We ran DFT (r2SCAN) on SrLuCuSe3 (Cmcm) and found that its density of states effective mass for electrons is 0.64 m0, its effective density of states for electrons at room temperature is 1.3e+19 per cm³, its energy offset of the second conduction band from the first is 0.41 eV, its mh is 0.79 m0, its effective hole mass for density of states calculations is 0.95 m0 and its effective valence band density of states (300 K) is 2.3e+19 per cm³. We ran DFT (r2SCAN) on CoRhS4 (P21/c) and found that its N(EF) is 0.23 per eV per atom.